r²SCAN run on Pd5Au (No. 12), neutral vacant palladium site (site 3 of 3), 36 atoms/cell finished: mean outward NN displacement Δr around the defect = -0.038 Å, largest atomic shift in the host crystal = 0.070 Å
r2SCAN+rVV10 run on Ti3WZn2 (No. 123), mercury-for-zinc substitution, sublattice concentration 1/8 finished: electronic density of states near the Fermi level (within about 0.4 eV) = 0.807 states/eV per atom
r²SCAN run on GaAl3P2As2 (No. 160), neutral vacant gallium site, 32 atoms/cell finished: mean outward NN displacement Δr around the defect = 0.043 Å, largest atomic shift in the host crystal = 0.050 Å
PET-OMat-S (machine-learned potential) run on Fe5Si (No. 65) finished: bulk elastic modulus = 154 GPa
HSE06 run on Cr4AgZnTe5Se3 (Cm) (remark: doubtful: it includes the strain energy of another functional's geometry) finished: E_f = -0.58 eV atom⁻¹
PBEsol run on MgNiO3 (0001) (No. 148), 18.0 Å thin film finished: CBM depth below vacuum = 6.44 eV
r2SCAN+SOC run on Ca2PtAuN (No. 123), neutral vacant platinum site, 30 atoms/cell finished: electronic density of states near the Fermi level (within about 0.4 eV) = 0.439 states/eV per atom
r²SCAN run on ordered Ga0.4Al0.6Sb (No. 119), neutral interstitial antimony, 30-atom cell, μi = μi(pure element) finished: formation energy E_f = 3.89 eV
optB88-vdW run on ordered Hf0.25Zr0.75Bi (No. 59), sodium-for-hafnium substitution, sublattice concentration 1/4 (remark: doubtful: it includes the strain energy of another functional's geometry) finished: ΔE_sub = 0.55 eV
BLYP run on Ag3In4Sn (No. 156), neutral tin antisite on the silver site (site 1 of 3), 32-atom cell, μi = μi(pure element) (remark: doubtful: it includes the strain energy of another functional's geometry) finished: formation energy E_f = 0.72 eV
LDA run on Ag6ZnGa5 (010) (No. 12), 13.1 Å thin film finished: electronic density of states near the Fermi level (within about 0.2 eV) = 0.339 states/eV per atom
PBEsol run on Cu2Cr3SbS8 (No. 166), zinc-for-copper substitution, sublattice concentration 1/4 finished: lattice parameter a = 6.948 Å, lattice constant c = 17.60 Å, average of the 4 shortest interatomic distances from the doping site = 2.321 Å, per-atom volume change ΔV/V0 = 1.449 %